{"formula": "rutile hafnium dioxide", "case": "-2% uniaxial strain along [100]", "xc": "PBEsol", "static k value": 26.0, "observed": "unstrained HfO2 (phase not stated): static permittivity 25 (298 K)"}